DFT results

[DFT (PBEsol)] Cu on a Ni site at the Σ7 (321)[-111] symmetric tilt grain boundary of CsCl-structured NiAl, Γ = 1/0.92 atoms/nm² (remark: not checked against measurements): effect of solute on work of separation, per solute atom, Rice-Wang (positive = cohesion-enhancing, negative = embrittling), without solute rearrangement to other surface sites = 0.12 eV
[r2SCAN on r2SCAN+rVV10 geometries] bare amorphous InGaZnO4, intact adsorbed MeOH, coverage 0.86 per nm² (remark: one small patch, and a learned potential made the glass): vacuum level with the adsorbate relative to that of the adsorbate-free surface = -0.68 eV
[CCSD(T)//ωB97X-D3(BJ)] gas-phase dissociative electron attachment e⁻ + GaMeBr2 → GaBr2⁻ + CH3 (remark: not checked against measurements): thermochemical threshold Eth(0 K) = -0.01 eV
[PBEsol on HSE06 geometries] GaN (gallium(III) nitride), complex formed by a nitrogen vacancy and phosphorus on the nitrogen site, charge 0, spin 1/2, about Cs symmetry, nucleus: Ga with 4 N at 1.94 to 1.96 Å, 5.57 Å from the atom with the most spin, mean of 2 alike (remark: the isotropic part lacks core polarization): ⁶⁹Ga isotropic hyperfine coupling = 46.4 MHz, ⁶⁹Ga anisotropic hyperfine parameter b (A∥ = a + 2b) = 1.72 MHz
[PBE0-D3(BJ)//ωB97X-D3(BJ)] gas-phase dissociation PH2(NHtBu) → PH(NHtBu) + H (remark: not checked against measurements): energy required to break the bond at T = 0 K = 3.04 eV
[HSE06 hybrid DFT] As on Te's site in free-standing monolayer 2H-MoTe2: lowest-energy charge state for a mid-gap Fermi level = -1 e, upper limit of the stable charge-state range = 0.00 e, q_min (stable charge states) = -1 e
[PBEsol ΔSCF on HSE06 geometries] amorphous SiO2 on amorphous InGaZnO4 (model 2), Ga atom (bonded to 4 O at 1.82 to 1.87 Å; 2.3 Å from the defect's centre; 3.5 Å into the amorphous InGaZnO4 from the interface) at interstitial H (charge +1; 5.0 Å into the amorphous InGaZnO4 from the interface) in a stack (remark: atoms' shifts narrowly missed their lab check; one small model of the interface; includes a wider rearrangement of the stack): Ga 2p CLS vs. mean BE inside defect-free a-InGaZnO4 = 0.28 eV, Ga 2p initial-state shift with respect to the average binding energy in the interior of the amorphous InGaZnO4 without the defect = 0.24 eV, core-hole screening part of the gallium 2p XPS peak shift from the mean position inside the defect-free amorphous InGaZnO4 layer = 0.04 eV
[scalar-relativistic r2SCAN] an isolated pair of neutral Zr and Cs atoms, lowest electronic state found, spin-unrestricted: number of unpaired electrons (nα − nβ) at r = 0.8 Å = 1, number of unpaired electrons (nα − nβ) at r = 0.9 Å = 3, number of unpaired electrons (nα − nβ) at r = 1 Å = 3, number of unpaired electrons (nα − nβ) at r = 1.1 Å = 3, number of unpaired electrons (nα − nβ) at r = 1.2 Å = 1, number of unpaired electrons (nα − nβ) at r = 1.3 Å = 5